First-principles data

crystal & space group & case & theory & remark & ¹⁴N isotropic hyperfine coupling constant [MHz] & dipolar hyperfine coupling T of ¹⁴N (A∥ = A_iso + 2T) [MHz] \\
\hline
AlN & - & Al vacancy adjacent to Al-site Hf, charge 0, spin 1, about Cs symmetry, nucleus: N with 2 Al at 1.81 Å and 1 Hf at 1.95 Å, 3.31 Å from the atom with the most spin & r2SCAN on HSE06 geometries & in a test radical the isotropic part was over 25% off the all-electron value & 3.48 & 1.38 \\
h-BN & P63/mmc & B vacancy adjacent to B-site Be, at the measured lattice, charge -1, spin 1/2, about C1 symmetry, nucleus: N with 1 B at 1.44 Å, 1 N at 1.59 Å and 1 Be at 1.75 Å, 2.66 Å from the atom with the most spin & r2SCAN on HSE06 geometries & in a test radical the isotropic part was over 25% off the all-electron value & 17.5 & 2.36 \\